Computed values

CuGe₃Si (space group R3̄m)
functional: r2SCAN
volume: 19.7 Å³/atom

Ti2CuZn (space group Fm-3m)
functional: r2SCAN
density: 6.24 g/cm³
energy above competing phases: 61 meV/atom
cohesive energy: 3.83 eV/atom
states at Fermi level: 0.79 per eV per atom

VBO4 (space group P3121)
functional: r²SCAN+U
bulk modulus: 37 GPa

Y₂Hg₉Ge₄F₂₄ (space group P1̄)
functional: r²SCAN+D4
volume: 16.1 Å³/atom

Ba₃AlN₃ (space group P2₁/c)
functional: HSE06
theoretical band gap: 2.14 eV

Li4Pd (space group C2/m)
functional: r2SCAN
density: 2.72 g/cm³
cohesive energy: 2.29 eV/atom
states at Fermi level: 0.336 per eV per atom

Cd4Sb3As (space group P21)
functional: r²SCAN+rVV10
energy above competing phases: 7 meV/atom

Hg₂TeF₅ (space group Cm), wavelength: 633, thickness: 10
functional: r²SCAN, for the best-conducting or the mean polarisation
energy of the lowest plasmon for the best-conducting or the mean polarisation: 1.90 eV
photon energy at which transitions between bands give an ε2 of 1 for the best-conducting or the mean polarisation: 1.33 eV

MgAuSeI (space group Pmc2₁)
functional: HSEsol
theoretical least direct gap: 3.88 eV
theoretical band gap with spin-orbit coupling: 3.59 eV
density: 5.57 g/cm³
energy above competing phases: 89 meV/atom

La4Ni3O10 (space group I4/mmm), (101) surface
functional: r2SCAN
surface energy: 1.38 J/m2

B1 magnesium oxide
functional: HSE06
energy of formation: -2.80 eV/atom
measured: formation enthalpy = -601.49 kJ/mol (periclase, 298 K, calorimetry)

Pt7Al3O6 (space group P-3m1), (0001) surface
functional: r2SCAN
surface energy: 1.43 J/m2